First-principles data

formula	symmetry	case	method	remark	result
LaBiO2Te	I4mm, no. 107	-	DFT (PBEsol)	-	electron effective mass m* 0.17 m_e
SrPbFeNbO6	F-43m	-	HSE06 hybrid DFT	not the ground state	lowest optical-branch frequency at the BZ center (negative for an imaginary mode) -114.4 cm-1
Ca2BiSb2	Immm, no. 71	(100) biaxial strain, ε = -2.4%	DFT (PBEsol)	without LO-TO splitting	top zone-centre optical mode 199 cm-1
InAl2NP2	Imm2, no. 44	pressure: 4 GPa	HSE06 hybrid DFT	-	computed band-gap energy 1.9 eV
AgAuAl2S4	I-4, no. 82	-	DFT-LDA	-	computed band-gap energy 1.3 eV
ZrTiTa2Si2	P4mm, no. 99	-	revTPSS	-	formation energy per atom -0.7 eV/atom
Rb2NaZrOF5	I4mm	-	DFT (PBEsol)	-	G_VRH 22.14 GPa; aggregate Young's modulus Y (VRH) 55.83 GPa; elastic constant C11 66.49 GPa; elastic constant C12 28.76 GPa; elastic constant C13 23.72 GPa
Y3SbSe2	Immm, no. 71	in the unit cell of Y3SbTe2	r2SCAN+D3(BJ)	-	density of states within about 0.2 eV of the Fermi energy 0.500 states/eV per atom
RhAg4	I4/m, no. 87	-	DFT (PBEsol)	-	bulk modulus B 143 GPa
BeCd3Te3Se	R3m, no. 160	-	DFT (PBEsol)	-	electron effective mass m* 0.10 m_e
Ag2SiS3	Cmc2_1, no. 36	-	PET-OMat-S (machine-learned potential)	-	lowest optical-branch frequency at the BZ center (negative for an imaginary mode) 31.68 cm-1
Mg2Zn3HgO6	C2	-	BEEF-vdW	-	electron effective mass m* 0.18 m_e
Mg3Zn2O5	I4/mmm, no. 139	-	r2SCAN meta-GGA	-	cell volume per atom 9 Å^3/atom
AuZn5	P-62m, no. 189	(0001) biaxial strain, ε = -0.5%	r2SCAN meta-GGA	without LO-TO splitting	top zone-centre optical mode 205 cm-1
SbGeSi6	R3	-	PET-OMat-S (machine-learned potential)	-	G_VRH 32.21 GPa; aggregate Young's modulus Y (VRH) 82.65 GPa; elastic constant C11 98.96 GPa; elastic constant C12 41.89 GPa; elastic constant C13 44.50 GPa; elastic constant C33 112.2 GPa
Ag8SF6	R-3, no. 148	-	r2SCAN meta-GGA	-	cell volume per atom 16 Å^3/atom